Calculated properties

Crystal; System; Functional; Remark; Isotropic Zr-91 hyperfine coupling of the atom with the most spin (charge state +1) [MHz]
O vacancy near the interface of Hf0.5Zr0.5O2/SiO2 on the Si(001) substrate; 0.1 Å into the amorphous SiO2 from interface 2, the first interface of SiO2 with Hf0.5Zr0.5O2, at a site bonded to 1 Hf + 1 Si + 1 Zr; HSE06 hybrid DFT; "one site in one model; this method missed its lab check"; -304.3